We ran DFT (LDA) on moschelite (HgI) in I4/mmm (remark: doubtful: it includes the strain energy of another functional's geometry) and found that its enthalpy of formation is -0.46 eV per atom. When it is measured, the formation enthalpy is -121.34 kJ/mol for Hg2I2 (298 K).
We ran DFT (LDA) on W$_{2}$Ta$_{2}$Se$_{3}$Te$_{5}$ in P3m1 (remark: doubtful: it includes the strain energy of another functional's geometry) and found that its enthalpy of formation is -0.38 eV per atom.
When LiInPCl in P$\bar{6}$m2 is calculated with SevenNet-0 (machine-learned potential), the enthalpy of formation is -0.51 eV per atom.
When ZrSnTe4 in P-4m2 is calculated with DFT-PBEsol, the enthalpy of formation is -0.33 eV per atom.
We ran DFT-PBEsol on CsRbGe$_{2}$Cl$_{6}$ in P4/mmm and found that its enthalpy of formation is -1.38 eV per atom.
We ran DFT (LDA) on InGa in Pm$\bar{3}$m and found that its enthalpy of formation is 0.07 eV per atom.
We ran revPBE on a sheet of NiCoSeTe (remark: doubtful: it includes the strain energy of another functional's geometry) and found that its enthalpy of formation is -0.16 eV per atom.
We ran PET-OMAD-S (machine-learned potential) on TaMoCSn in Pmm2 and found that its enthalpy of formation is 0.88 eV per atom.
We ran DFT-PBEsol on LiCu$_{4}$PBi$_{2}$ in P4/mmm and found that its enthalpy of formation is 0.03 eV per atom.
We ran AM05 on SrPbHf2O6 in I-42m (remark: doubtful: it includes the strain energy of another functional's geometry) and found that its enthalpy of formation is -3.12 eV per atom.
We ran PET-MAD-S 1.6+D3(BJ) (machine-learned potential) on W2Mo2S3Te5 in Pm and found that its enthalpy of formation is -0.47 eV per atom.
When In2GaAl4As7 in Imm2 is calculated with DFT-PBE, the enthalpy of formation is -0.38 eV per atom.